Relaxed structures from a DFT study of these cases:
- a Si vacancy with added H near the interface of amorphous SiO2 on amorphous InGaZnO4
- a Si vacancy near the interface of amorphous SiO2 on amorphous InGaZnO4

They can include metastable forms and reference structures, such as a clean host or a free molecule. Learned potentials proposed many of the starting structures, and made any amorphous part.

A periodic cell (Ga20In20O150Si34Zn20, charge -2), relaxed in r2SCAN:
244
Lattice="11 0 0 0 11 0 0 0 26.3236" pbc="T T T"
O 7.662 9.925 0.143
Si 9.352 10.031 0.058
O 9.801 0.507 0.36
O 6.793 1.854 0.388
O 4.707 3.695 0.526
O 1.585 7.466 0.501
Zn 8.897 2.102 0.642
Zn 0.487 5.763 0.607
Ga 6.334 0.124 0.724
O 2.221 2.536 0.72
O 2.211 10.482 0.796
In 5.439 5.736 0.893
O 9.578 5.997 0.977
O 6.707 7.389 1.095
O 10.035 8.989 1.122
In 8.675 7.533 1.922
Ga 0.932 8.666 1.941
Zn 2.969 3.895 2.038
In 1.93 1.015 2.195
O 9.013 3.219 2.183
O 1.051 4.727 2.218
O 6.081 10.748 2.472
O 4.305 5.378 2.634
O 2.713 8.445 2.826
Zn 4.653 9.368 2.764
Ga 10.659 3.611 2.871
O 5.988 2.826 3.129
O 10.922 7.453 3.083
O 0.751 10.226 3.115
O 0.395 1.977 3.241
O 3.543 10.92 3.322
O 3.12 2.503 3.434
Zn 7.852 2.498 3.532
Zn 3.678 6.971 3.729
O 8.167 8.549 3.653
Ga 5.557 4.491 3.782
O 7.005 5.625 3.898
Zn 7.417 10.288 3.885
In 5.044 1.21 4.037
Zn 0.741 5.892 4.004
Ga 2.261 9.863 4.152
O 8.557 0.818 4.256
O 5.147 8.184 4.262
O 10.29 4.527 4.477
In 10.646 0.621 4.663
In 9.947 8.198 4.808
O 2.42 6.164 4.915
Zn 6.839 7.409 4.898
Ga 2.564 2.212 5.199
O 6.148 10.856 5.266
O 1.752 0.55 5.379
O 4.748 4.571 5.419
In 8.333 4.921 5.43
O 7.284 3.105 5.525
O 2.712 9.034 5.685
O 8.589 6.944 5.82
O 10.52 9.867 5.783
O 4.261 1.883 5.924
O 1.77 3.634 6.043
O 0.218 6.993 6.049
Zn 5.029 9.332 6.014
O 10.135 1.852 6.321
Zn 10.847 3.663 6.328
Ga 3.114 4.955 6.271
In 7.944 1.245 6.419
Ga 1.94 7.544 6.472
Ga 5.549 3.489 6.773
O 6.208 7.971 6.964
O 9.455 4.769 7.271
In 2.022 10.512 7.282
O 3.169 6.455 7.379
Ga 10.005 6.624 7.47
O 6.138 1.847 7.629
O 6.556 4.899 7.601
O 4.222 10.165 7.615
O 8.098 10.509 7.572
Zn 9.998 9.851 7.689
Ga 4.515 0.979 7.785
O 3.87 3.934 7.784
Ga 7.48 8.805 8.043
Zn 5.282 6.542 8.077
O 1.553 8.61 8.069
O 2.735 1.337 8.198
O 9.213 8.117 8.219
Zn 10.42 1.705 8.376
O 8.53 2.222 8.432
O 0.33 10.997 8.479
Ga 2.464 3.087 8.655
Ga 7.906 4.048 8.653
O 0.381 6.139 8.69
O 0.599 3.297 8.814
Ga 6.919 1.404 9.447
In 2.199 7.066 9.38
O 4.343 7.631 9.458
O 5.078 0.713 9.698
Ga 10.687 4.74 9.653
O 6.861 9.069 9.767
In 4.774 9.615 9.837
O 6.757 3.222 9.936
O 8.855 5.088 9.865
Zn 0.881 9.856 10.112
O 3.227 3.135 10.384
Zn 5.085 3.969 10.599
O 3.148 5.742 10.681
O 6.062 5.801 10.651
O 2.848 10.27 10.816
O 10.218 10.479 10.869
O 7.621 0.65 10.984
O 1.291 8.151 11.055
In 3.225 1.243 11.247
In 8.33 9.598 11.24
O 0.343 5.082 11.333
Ga 7.818 5.971 11.315
Ga 4.605 6.723 11.297
O 9.639 2.633 11.396
O 8.902 7.458 11.52
Zn 2.148 4.343 11.55
Ga 10.493 1.058 11.833
O 4.654 8.527 11.932
O 1.222 1.725 11.969
In 7.614 2.61 11.975
O 5.48 2.64 12.053
In 10.986 7.06 12.309
Zn 10.166 4.07 12.607
O 7.767 4.644 12.62
In 2.63 8.962 12.699
O 4.378 5.914 13.121
O 3.518 1.641 13.301
O 7.416 9.549 13.253
O 9.86 0.23 13.405
O 6.73 7.094 13.43
O 2.24 4.354 13.483
O 2.021 7.028 13.475
Ga 5.765 8.653 13.457
Si 5.078 2.124 13.576
O 10.262 8.603 13.569
O 10.171 5.692 13.675
O 1.343 10.25 13.665
O 5.811 0.745 13.879
Si 2.955 5.758 13.932
In 1.7 2.325 14.035
Si 10.793 10.047 14.048
Zn 7.632 0.304 14.061
O 8.161 2.177 14.083
O 10.708 2.91 14.131
Zn 8.445 7.881 14.055
In 6.253 5.177 14.175
O 4.214 9.13 14.44
O 5.301 3.381 14.533
Si 9.36 2.736 15.016
Si 9.734 5.646 15.253
O 8.922 4.225 15.509
O 3.28 5.708 15.531
O 8.902 6.929 15.619
O 10.463 10.211 15.653
O 1.996 2.136 16.022
Si 4.094 9.693 15.977
O 0.124 5.465 16.093
O 6.176 5.711 16.195
O 2.829 10.648 16.239
O 9.698 1.727 16.258
O 5.489 10.427 16.298
O 7.944 10.865 16.347
O 6.155 7.179 16.389
Si 9.55 0.146 16.582
Si 2.462 1.023 17.044
O 4.393 3.744 17.047
Si 3.54 5.097 17.009
O 4.016 8.513 17.071
Si 6.564 0.196 17.178
O 6.276 1.785 17.254
Si 0.588 5.395 17.606
Si 5.113 7.458 17.632
O 2.084 4.798 17.693
O 3.782 1.4 17.938
Si 4.955 2.511 17.878
O 4.272 6.144 18.023
O 9.892 10.793 18.119
O 1.311 0.768 18.167
O 0.585 6.905 18.226
O 10.571 4.505 18.516
O 6.598 10.623 18.7
O 5.883 8.096 18.947
Si 10.954 0.639 19.003
O 10.158 2.014 19.3
O 5.385 3.005 19.372
O 2.621 8.065 19.506
Si 1.198 7.308 19.643
Si 5.955 9.541 19.713
Si 10.377 3.526 19.771
O 4.417 9.872 20.144
O 0.287 10.938 20.415
O 3.173 3.912 20.454
O 1.441 5.983 20.526
O 0.219 8.311 20.456
Si 4.761 3.767 20.633
O 0.692 3.487 20.7
O 9.141 4.025 20.721
Si 3.398 8.774 20.733
O 5.325 5.278 20.813
Si 1.833 4.532 21.075
O 6.747 9.614 21.128
Si 0.675 9.64 21.274
O 4.154 7.616 21.602
O 2.266 9.538 21.608
O 5.05 2.933 21.987
Si 5.082 6.351 21.995
Si 8.874 3.874 22.305
O 6.557 6.873 22.353
O 7.616 2.91 22.568
Si 6.813 10.235 22.648
O 6.134 0.708 22.749
O 1.961 4.706 22.672
O 10.923 9.707 22.687
O 8.989 7.929 22.802
O 8.404 10.49 22.924
Si 6.166 2.302 22.962
O 10.22 3.36 23.028
O 8.569 5.315 23.045
Si 7.905 6.809 23.199
O 4.415 5.556 23.27
Si 9.5 9.386 23.34
O 6.19 9.255 23.752
Si 2.967 5.072 23.866
O 5.8 2.719 24.488
Si 10.643 3.405 24.599
O 2.413 6.373 24.671
O 0.829 2.334 24.815
O 3.034 3.721 24.772
O 7.623 6.889 24.798
O 9.707 9.386 24.932
O 3.087 0.947 25.106
O 2.875 9.091 25.071
O 10.972 4.908 25.166
Si 2.335 2.386 25.433
O 9.224 3.128 25.366
In 8.753 5.228 25.621
In 6.232 8.42 25.611
Si 2.791 7.576 25.698
Si 3.232 10.49 25.874
Si 5.997 3.143 26.044
O 6.903 4.506 26.189
O 4.343 7.257 26.17
O 4.846 10.283 26.279

A periodic cell (Ga20In20O150Si34Zn20, charge +2, net moment 2 μB), relaxed in HSE06:
244
Lattice="11 0 0 0 11 0 0 0 26.3236" pbc="T T T"
Si 9.351 10.081 0.022
O 7.659 9.979 0.105
O 9.806 0.549 0.332
O 6.758 1.91 0.419
Zn 8.887 2.138 0.545
O 4.671 3.763 0.542
Zn 0.462 5.827 0.546
O 1.563 7.53 0.502
Ga 6.313 0.164 0.692
O 2.187 2.539 0.698
O 2.234 10.501 0.812
In 5.405 5.806 0.887
O 9.557 6.071 0.951
O 6.664 7.457 1.074
O 10.017 9.045 1.103
In 8.63 7.611 1.84
Ga 0.906 8.727 1.913
Zn 3 3.902 1.969
O 9.059 3.266 2.092
In 1.928 1.044 2.175
O 1.064 4.774 2.161
O 6.029 10.785 2.441
O 4.301 5.438 2.645
Zn 4.594 9.417 2.725
Ga 10.686 3.649 2.8
O 2.685 8.488 2.841
O 10.931 7.526 3.086
O 0.722 10.275 3.113
O 5.96 2.868 3.166
O 0.436 2.042 3.253
O 3.119 2.534 3.416
Zn 7.83 2.56 3.356
O 3.508 10.957 3.381
O 8.131 8.568 3.599
Zn 3.643 7.011 3.733
Ga 5.531 4.539 3.779
Zn 7.434 10.345 3.78
O 6.985 5.656 3.877
Zn 0.787 5.944 3.854
In 5.022 1.243 4.032
O 8.517 0.927 4.142
Ga 2.22 9.879 4.145
O 5.1 8.257 4.268
O 10.309 4.598 4.404
In 10.595 0.659 4.573
Zn 6.822 7.446 4.792
In 9.907 8.224 4.763
O 2.373 6.2 4.95
Ga 2.491 2.205 5.136
O 6.224 10.94 5.245
In 8.372 4.976 5.327
O 1.648 0.568 5.405
O 4.734 4.601 5.43
O 7.266 3.219 5.566
O 2.543 9.078 5.722
O 10.066 9.995 5.702
O 8.567 6.978 5.814
O 4.154 1.831 5.914
Zn 5.079 9.407 5.942
O 1.772 3.612 6.094
O 0.165 7.163 6.123
O 10.093 1.914 6.215
Zn 10.826 3.716 6.177
In 7.906 1.275 6.265
Ga 3.093 4.956 6.253
Ga 1.909 7.546 6.487
Ga 5.607 3.561 6.748
O 6.177 8.016 6.929
O 9.453 4.816 7.227
In 2.004 10.55 7.273
O 3.11 6.448 7.409
O 6.117 1.884 7.54
Ga 9.938 6.69 7.452
O 4.209 10.194 7.535
Zn 9.847 9.981 7.62
Ga 4.501 1.019 7.695
O 6.527 4.932 7.692
O 3.889 3.949 7.777
O 7.861 10.695 7.803
Zn 5.286 6.557 7.992
Ga 7.412 8.845 8
Zn 10.469 1.775 8.222
O 9.152 8.215 8.221
O 1.625 8.672 8.222
O 8.57 2.215 8.323
O 0.262 0.015 8.392
O 2.752 1.303 8.366
Ga 7.944 3.985 8.524
Ga 2.482 3.106 8.586
O 0.332 6.227 8.736
O 0.648 3.315 8.836
Ga 7.046 1.194 9.181
In 2.23 7.019 9.389
O 4.39 7.58 9.474
O 5.111 0.666 9.631
Ga 10.754 4.754 9.615
O 6.774 8.938 9.732
In 4.72 9.602 9.655
O 6.816 3.071 9.848
O 8.908 4.964 9.804
Zn 0.815 9.624 9.905
O 3.266 3.145 10.367
Zn 5.155 3.845 10.445
O 6.071 5.686 10.739
O 2.837 10.145 10.725
O 7.645 0.496 10.838
O 3.161 5.841 10.825
In 3.124 1.15 10.938
O 10.24 10.252 10.854
In 8.314 9.47 11.014
Ga 7.872 5.776 11.119
O 1.256 8.035 11.12
Ga 4.696 6.777 11.257
O 9.741 2.412 11.359
O 0.352 4.99 11.375
Zn 2.224 4.342 11.531
O 8.691 7.346 11.603
In 7.716 2.429 11.7
Ga 10.548 0.823 11.793
O 1.261 1.492 11.963
O 4.681 8.572 11.995
O 5.679 2.791 12.181
Zn 10.129 3.936 12.534
O 7.915 4.472 12.47
In 0.21 6.871 12.479
In 2.591 8.923 12.588
O 3.611 1.464 13.059
O 4.669 5.828 13.196
O 7.352 9.337 13.179
Ga 5.532 9.601 13.309
Si 5.125 1.902 13.441
O 9.87 10.984 13.397
O 5.893 0.442 13.504
O 2.471 4.269 13.461
O 2.211 6.916 13.461
Zn 8.366 7.686 13.538
O 10.049 5.611 13.712
O 10.232 8.328 13.679
In 6.302 4.569 13.839
O 1.297 9.996 13.758
Zn 7.886 0.12 13.895
O 8.198 2.016 13.945
In 1.804 2.228 13.899
Si 3.18 5.678 13.91
O 10.767 2.823 14.052
Si 10.757 9.798 14.121
O 4.095 9.333 14.45
O 7.307 6.391 14.597
O 5.381 2.925 14.658
Si 9.418 2.519 14.889
Si 9.565 5.41 15.23
O 8.905 3.957 15.475
O 3.457 5.69 15.513
O 8.334 6.465 15.634
O 10.332 9.966 15.698
O 2.149 2.184 15.864
Si 3.999 9.789 16.006
O 9.779 1.534 16.116
O 10.805 5.706 16.194
O 5.401 10.524 16.306
O 2.749 10.698 16.396
O 7.901 10.823 16.401
Si 9.523 0.017 16.603
Si 2.456 1.171 17.037
Si 3.472 5.076 16.992
O 3.92 8.498 16.984
O 4.547 3.899 17.097
Si 6.529 0.214 17.209
O 6.293 1.805 17.328
O 1.959 4.689 17.441
Si 0.538 5.443 17.584
O 3.761 1.565 17.934
Si 4.999 2.596 17.928
O 1.247 1.044 18.099
O 4.01 6.181 18.08
O 0.875 6.945 18.145
O 9.924 10.83 18.144
Si 4.198 7.728 18.334
O 10.529 4.658 18.559
O 8.545 7.956 18.711
O 6.535 10.593 18.703
Si 10.942 0.78 18.979
O 5.522 8.2 19.13
O 8.42 6.873 19.194
O 10.114 2.129 19.282
O 5.411 3.084 19.417
O 2.912 8.13 19.478
Si 1.361 7.342 19.6
Si 10.309 3.635 19.794
Si 5.905 9.661 19.837
O 0.404 8.416 20.279
O 0.362 0.048 20.353
O 3.127 3.83 20.434
O 4.41 10.087 20.357
O 1.669 6.068 20.484
O 0.632 3.653 20.694
Si 4.718 3.801 20.676
O 9.064 4.1 20.718
O 5.139 5.366 20.835
Si 3.483 8.925 20.949
Si 1.863 4.567 21.083
Si 0.659 9.736 21.21
O 6.779 9.681 21.169
O 2.222 9.583 21.634
O 4.145 7.71 21.742
O 5.032 3.001 22.028
Si 5.051 6.385 22.083
Si 8.836 3.927 22.314
O 6.544 6.879 22.338
O 7.584 2.965 22.576
O 10.843 9.723 22.562
O 1.988 4.787 22.657
Si 6.805 10.308 22.705
O 6.109 0.768 22.774
O 8.94 7.983 22.785
Si 6.147 2.36 23.001
O 10.203 3.407 22.983
O 8.557 5.366 23.049
O 8.385 10.559 22.98
Si 7.886 6.848 23.206
Si 9.47 9.425 23.331
O 4.407 5.607 23.355
O 6.154 9.291 23.743
Si 2.943 5.108 23.908
O 5.783 2.775 24.519
Si 10.604 3.456 24.56
O 2.374 6.403 24.701
O 0.775 2.374 24.795
O 2.986 3.74 24.769
O 7.595 6.931 24.796
O 9.747 9.429 24.906
O 3.025 0.964 25.077
O 10.928 4.947 25.139
O 2.844 9.13 25.051
O 9.167 3.191 25.294
Si 2.277 2.398 25.411
In 8.716 5.265 25.628
In 6.197 8.469 25.6
Si 2.763 7.627 25.7
Si 3.211 10.524 25.854
Si 5.968 3.202 26.075
O 6.87 4.562 26.23
O 4.312 7.311 26.167
O 4.83 10.331 26.24

A periodic cell (Ga20In20O150Si34Zn20, charge +2, net moment 2 μB), relaxed in HSE06:
244
Lattice="11 0 0 0 11 0 0 0 26.3236" pbc="T T T"
Si 9.351 10.081 0.019
O 7.659 9.979 0.102
O 9.806 0.548 0.329
O 6.758 1.91 0.416
Zn 8.887 2.138 0.542
O 4.671 3.763 0.54
Zn 0.462 5.827 0.543
O 1.563 7.53 0.5
Ga 6.313 0.164 0.689
O 2.187 2.539 0.695
O 2.234 10.501 0.81
In 5.405 5.806 0.885
O 9.557 6.071 0.948
O 6.665 7.456 1.071
O 10.017 9.045 1.1
In 8.63 7.61 1.837
Ga 0.906 8.727 1.911
Zn 3 3.902 1.967
O 9.06 3.266 2.089
In 1.928 1.043 2.172
O 1.064 4.774 2.159
O 6.029 10.784 2.438
O 4.301 5.438 2.643
Zn 4.594 9.417 2.723
Ga 10.686 3.649 2.797
O 2.685 8.488 2.838
O 10.931 7.526 3.083
O 0.721 10.275 3.11
O 0.436 2.041 3.25
O 5.96 2.867 3.164
O 3.119 2.534 3.413
Zn 7.83 2.56 3.352
O 3.508 10.957 3.378
O 8.131 8.568 3.596
Zn 3.643 7.011 3.731
Ga 5.531 4.539 3.777
Zn 7.434 10.345 3.778
O 6.986 5.656 3.874
Zn 0.787 5.944 3.852
In 5.021 1.243 4.03
O 8.517 0.927 4.139
Ga 2.22 9.878 4.143
O 5.1 8.256 4.266
O 10.309 4.598 4.402
In 10.595 0.659 4.57
Zn 6.822 7.446 4.789
In 9.907 8.223 4.761
O 2.372 6.2 4.948
Ga 2.491 2.205 5.133
O 6.224 10.94 5.243
In 8.372 4.976 5.325
O 1.648 0.568 5.402
O 4.733 4.601 5.428
O 7.266 3.22 5.564
O 2.542 9.078 5.72
O 10.065 9.995 5.699
O 8.567 6.978 5.811
O 4.153 1.83 5.911
Zn 5.08 9.407 5.94
O 1.772 3.612 6.092
O 0.164 7.163 6.121
O 10.093 1.914 6.212
Zn 10.825 3.715 6.174
In 7.906 1.275 6.263
Ga 3.092 4.956 6.25
Ga 1.909 7.546 6.484
Ga 5.607 3.561 6.745
O 6.177 8.016 6.926
O 9.453 4.816 7.224
In 2.003 10.55 7.27
O 3.109 6.447 7.406
Ga 9.938 6.69 7.449
O 6.117 1.884 7.537
O 4.209 10.194 7.532
Zn 9.847 9.981 7.617
Ga 4.501 1.019 7.692
O 6.527 4.932 7.69
O 3.889 3.948 7.775
O 7.861 10.695 7.8
Zn 5.286 6.557 7.99
Ga 7.412 8.845 7.998
Zn 10.469 1.775 8.219
O 9.152 8.215 8.219
O 1.625 8.672 8.22
O 8.569 2.215 8.32
O 0.262 0.014 8.39
O 2.752 1.303 8.363
Ga 7.944 3.985 8.522
Ga 2.482 3.106 8.583
O 0.331 6.227 8.733
O 0.648 3.315 8.834
Ga 7.046 1.194 9.179
In 2.23 7.019 9.386
O 4.39 7.58 9.471
O 5.111 0.665 9.629
Ga 10.754 4.754 9.612
O 6.774 8.937 9.729
In 4.72 9.602 9.652
O 6.815 3.071 9.845
O 8.908 4.964 9.802
Zn 0.814 9.623 9.902
O 3.266 3.145 10.364
Zn 5.155 3.844 10.442
O 6.071 5.686 10.737
O 2.837 10.145 10.722
O 7.645 0.496 10.835
O 3.161 5.841 10.823
In 3.124 1.15 10.935
O 10.24 10.252 10.852
In 8.313 9.47 11.012
Ga 7.872 5.775 11.116
O 1.256 8.035 11.118
Ga 4.696 6.777 11.255
O 9.741 2.412 11.357
O 0.352 4.989 11.373
Zn 2.224 4.342 11.528
O 8.691 7.345 11.601
In 7.716 2.428 11.697
Ga 10.548 0.822 11.79
O 1.261 1.492 11.961
O 4.681 8.572 11.993
O 5.679 2.791 12.179
Zn 10.128 3.936 12.531
O 7.915 4.472 12.468
In 0.21 6.871 12.477
In 2.591 8.923 12.586
O 3.611 1.464 13.056
O 4.669 5.828 13.193
O 7.352 9.337 13.176
Ga 5.532 9.601 13.307
Si 5.125 1.902 13.438
O 9.87 10.985 13.394
O 5.893 0.442 13.502
O 2.47 4.268 13.458
O 2.211 6.916 13.458
Zn 8.366 7.686 13.536
O 10.049 5.611 13.709
O 10.231 8.328 13.676
In 6.302 4.569 13.837
O 1.297 9.996 13.755
Zn 7.885 0.12 13.893
O 8.198 2.016 13.942
In 1.804 2.228 13.896
Si 3.179 5.677 13.908
O 10.767 2.824 14.049
Si 10.757 9.798 14.118
O 4.095 9.333 14.447
O 7.307 6.391 14.594
O 5.38 2.925 14.655
Si 9.418 2.519 14.887
Si 9.565 5.41 15.227
O 8.905 3.957 15.473
O 3.457 5.69 15.51
O 8.334 6.465 15.631
O 10.332 9.966 15.695
O 2.149 2.182 15.862
Si 3.999 9.788 16.003
O 9.779 1.534 16.113
O 10.805 5.706 16.191
O 5.4 10.525 16.303
O 2.749 10.696 16.394
O 7.9 10.823 16.397
Si 9.523 0.017 16.6
Si 2.456 1.17 17.035
Si 3.472 5.075 16.989
O 3.921 8.497 16.981
O 4.546 3.899 17.095
Si 6.529 0.214 17.206
O 6.293 1.805 17.325
O 1.959 4.688 17.437
Si 0.537 5.442 17.582
O 3.76 1.564 17.931
Si 4.999 2.595 17.926
O 1.247 1.043 18.097
O 4.009 6.18 18.078
O 0.875 6.944 18.143
O 9.923 10.829 18.141
Si 4.198 7.727 18.332
O 10.529 4.657 18.557
O 8.542 7.965 18.708
O 6.535 10.592 18.7
Si 10.941 0.779 18.976
O 5.522 8.199 19.128
O 8.435 6.879 19.188
O 10.114 2.128 19.279
O 5.41 3.083 19.414
O 2.912 8.13 19.475
Si 1.361 7.341 19.598
Si 10.309 3.634 19.791
Si 5.905 9.66 19.834
O 0.404 8.415 20.277
O 0.36 0.046 20.35
O 3.127 3.828 20.433
O 4.41 10.087 20.353
O 1.671 6.067 20.482
O 0.631 3.653 20.692
Si 4.718 3.8 20.673
O 9.063 4.099 20.715
O 5.138 5.366 20.832
Si 3.483 8.925 20.946
Si 1.863 4.566 21.08
Si 0.659 9.735 21.207
O 6.778 9.681 21.167
O 2.222 9.584 21.631
O 4.145 7.71 21.739
O 5.033 3.001 22.026
Si 5.051 6.385 22.08
Si 8.837 3.927 22.311
O 6.544 6.878 22.335
O 7.585 2.963 22.574
O 10.843 9.721 22.559
O 1.987 4.786 22.655
Si 6.805 10.308 22.703
O 6.109 0.767 22.771
O 8.94 7.982 22.782
Si 6.148 2.36 22.999
O 10.203 3.407 22.98
O 8.556 5.366 23.047
O 8.385 10.558 22.977
Si 7.885 6.847 23.203
Si 9.47 9.424 23.328
O 4.406 5.607 23.351
O 6.154 9.291 23.741
Si 2.942 5.108 23.905
O 5.783 2.775 24.517
Si 10.604 3.456 24.558
O 2.374 6.403 24.698
O 0.775 2.374 24.793
O 2.986 3.74 24.767
O 7.594 6.931 24.793
O 9.746 9.428 24.903
O 2.844 9.13 25.049
O 3.025 0.964 25.074
O 10.928 4.947 25.136
O 9.167 3.191 25.292
Si 2.277 2.398 25.408
In 8.716 5.264 25.626
In 6.197 8.468 25.598
Si 2.763 7.627 25.698
Si 3.211 10.524 25.851
Si 5.968 3.201 26.072
O 6.87 4.562 26.228
O 4.312 7.311 26.165
O 4.83 10.331 26.237

A periodic cell (Ga20In20O150Si34Zn20, charge +1, net moment 1 μB), relaxed in HSE06:
244
Lattice="11 0 0 0 11 0 0 0 26.3236" pbc="T T T"
Si 9.288 10.107 0.058
O 7.596 9.999 0.152
O 9.735 0.579 0.354
O 6.702 1.938 0.424
Zn 0.427 5.848 0.543
O 1.544 7.542 0.515
Zn 8.837 2.182 0.561
O 4.622 3.797 0.554
Ga 6.26 0.194 0.708
O 2.15 2.547 0.697
O 2.146 10.49 0.821
In 5.371 5.84 0.888
O 9.523 6.098 0.956
O 6.63 7.492 1.083
O 9.98 9.087 1.142
In 8.598 7.636 1.844
Ga 0.927 8.765 1.91
Zn 3.007 3.906 1.959
O 9.067 3.286 2.122
In 1.937 1.057 2.184
O 1.072 4.791 2.152
O 6.044 10.813 2.471
O 4.325 5.46 2.672
Zn 4.622 9.424 2.733
Ga 10.704 3.661 2.808
O 2.724 8.505 2.848
O 10.981 7.545 3.093
O 0.742 10.281 3.149
O 5.989 2.886 3.179
O 0.453 2.054 3.264
O 3.142 2.546 3.413
Zn 7.861 2.585 3.415
O 3.526 10.974 3.373
O 8.154 8.576 3.625
Ga 5.567 4.561 3.786
Zn 0.837 5.96 3.847
Zn 3.678 7.033 3.756
Zn 7.47 10.36 3.79
O 7.026 5.674 3.906
In 5.058 1.247 4.031
O 8.557 0.934 4.162
Ga 2.256 9.887 4.16
O 5.139 8.272 4.288
O 10.354 4.617 4.415
In 10.635 0.662 4.589
Zn 6.865 7.457 4.827
In 9.955 8.234 4.765
O 2.414 6.208 4.968
Ga 2.541 2.207 5.143
In 8.423 4.991 5.35
O 6.267 10.951 5.261
O 1.696 0.572 5.419
O 4.792 4.612 5.449
O 7.334 3.221 5.563
O 2.583 9.085 5.739
O 10.08 10.004 5.717
O 8.63 6.988 5.834
O 4.206 1.828 5.916
Zn 5.143 9.414 5.959
O 1.826 3.623 6.082
O 0.22 7.2 6.146
O 10.156 1.924 6.223
Zn 10.885 3.724 6.178
In 7.965 1.275 6.285
Ga 3.146 4.957 6.266
Ga 1.968 7.548 6.514
Ga 5.669 3.566 6.761
O 6.25 8.017 6.942
O 9.524 4.823 7.243
In 2.074 10.552 7.293
O 3.172 6.447 7.424
Ga 10.008 6.696 7.469
O 6.183 1.897 7.551
Zn 9.91 9.98 7.64
O 4.28 10.188 7.551
Ga 4.579 1.012 7.703
O 6.611 4.926 7.702
O 3.949 3.948 7.782
O 7.917 10.695 7.82
Zn 5.377 6.546 8.013
Ga 7.481 8.845 8.025
Zn 10.548 1.772 8.228
O 9.221 8.214 8.248
O 8.647 2.206 8.323
O 1.719 8.673 8.267
O 0.331 0.01 8.399
O 2.834 1.294 8.372
Ga 2.572 3.09 8.622
Ga 8.029 3.978 8.551
O 0.421 6.232 8.741
O 0.735 3.307 8.832
Ga 7.129 1.185 9.209
In 2.33 7.001 9.423
O 4.481 7.573 9.478
O 5.2 0.657 9.639
Ga 10.858 4.752 9.616
In 4.803 9.596 9.682
O 9.012 4.954 9.828
O 6.855 8.93 9.757
O 6.929 3.059 9.871
Zn 0.903 9.588 9.93
O 3.373 3.12 10.386
Zn 5.275 3.832 10.508
O 6.176 5.678 10.725
O 2.943 10.136 10.773
O 7.742 0.468 10.851
O 3.297 5.827 10.856
O 10.333 10.213 10.861
In 3.247 1.139 11.001
In 8.398 9.442 11.062
Ga 7.969 5.75 11.154
O 1.368 8.007 11.165
Ga 4.824 6.782 11.266
O 9.857 2.354 11.371
O 0.513 4.954 11.352
Zn 2.376 4.324 11.573
In 7.83 2.397 11.746
O 8.709 7.341 11.671
Ga 10.655 0.761 11.838
O 1.374 1.43 12.011
O 4.798 8.562 11.999
O 5.777 2.722 12.148
Zn 10.36 3.833 12.524
O 8.008 4.449 12.496
In 0.39 6.803 12.549
In 2.692 8.918 12.643
O 3.737 1.47 13.116
O 4.858 5.815 13.273
O 7.421 9.276 13.29
Ga 5.612 9.607 13.331
O 9.926 10.882 13.393
O 6.011 0.439 13.502
Si 5.263 1.917 13.461
O 2.632 4.229 13.495
O 2.383 6.877 13.469
Zn 8.448 7.651 13.633
O 10.367 5.43 13.724
O 10.338 8.229 13.726
O 1.349 9.939 13.826
O 8.326 1.952 13.934
Zn 7.957 0.068 14.006
In 1.934 2.167 13.964
In 6.533 4.646 13.989
Si 3.347 5.641 13.952
O 10.899 2.69 14.061
Si 10.806 9.723 14.166
O 4.129 9.36 14.412
O 5.566 2.961 14.654
O 8.03 6.123 14.757
Si 9.54 2.442 14.897
Si 9.473 5.38 15.073
O 9.024 3.875 15.46
O 3.574 5.67 15.546
O 10.273 9.886 15.715
O 2.201 1.92 15.915
Si 4.104 9.71 16.014
O 9.858 1.457 16.131
O 5.391 10.667 16.194
O 10.39 5.953 16.264
O 7.879 10.876 16.406
O 2.781 10.429 16.553
Si 9.511 10.966 16.638
O 4.378 8.377 16.855
Si 3.355 5.12 17.046
O 6.382 6.772 17.035
Si 2.461 0.935 17.124
Si 6.482 0.255 17.213
O 4.215 3.769 17.18
O 1.754 4.972 17.291
O 6.217 1.84 17.388
Si 0.281 5.617 17.569
O 7.31 4.805 17.678
Si 5.075 7.365 17.879
O 3.739 1.379 18.035
Si 4.861 2.537 17.993
O 7.259 5.981 18.003
O 1.212 0.871 18.137
O 4.015 6.167 18.111
O 9.864 10.754 18.181
O 0.488 7.062 18.258
O 10.43 4.615 18.506
O 6.447 10.528 18.651
Si 10.888 0.709 19.02
O 10.077 2.09 19.221
O 5.675 8.08 19.207
O 5.29 3.068 19.457
O 2.537 8.192 19.539
Si 10.257 3.597 19.745
Si 1.118 7.423 19.685
Si 5.824 9.601 19.821
O 4.306 9.983 20.235
O 0.248 0.051 20.435
O 3.05 3.972 20.441
O 1.368 6.059 20.49
O 0.138 8.413 20.5
O 0.573 3.585 20.664
Si 4.631 3.844 20.697
O 9.01 4.058 20.68
O 5.179 5.364 20.837
Si 3.289 8.871 20.811
Si 1.72 4.609 21.075
O 6.672 9.76 21.174
Si 0.58 9.748 21.318
O 4.024 7.697 21.662
O 2.158 9.626 21.678
Si 4.963 6.434 22.033
O 4.906 3.027 22.055
Si 8.76 3.954 22.274
O 6.439 6.958 22.368
O 7.486 3.024 22.559
O 1.86 4.789 22.665
O 10.796 9.831 22.701
Si 6.716 10.356 22.707
O 6.028 0.819 22.806
O 8.863 8.039 22.796
Si 6.057 2.41 23.002
O 10.112 3.436 22.984
O 8.49 5.415 22.969
O 8.297 10.6 23.004
Si 7.812 6.885 23.177
O 4.307 5.622 23.295
Si 9.39 9.476 23.364
O 6.076 9.354 23.775
Si 2.864 5.115 23.874
O 5.726 2.835 24.53
Si 10.532 3.486 24.552
O 2.322 6.398 24.717
O 0.703 2.407 24.808
O 2.925 3.748 24.755
O 7.54 6.933 24.782
O 9.626 9.427 24.95
O 2.947 0.967 25.091
O 10.858 4.979 25.134
O 2.804 9.137 25.064
O 9.101 3.226 25.305
Si 2.214 2.415 25.405
In 8.669 5.307 25.623
In 6.169 8.488 25.592
Si 2.73 7.629 25.694
Si 3.145 10.53 25.868
Si 5.92 3.235 26.084
O 4.284 7.322 26.155
O 6.834 4.586 26.267
O 4.753 10.362 26.305
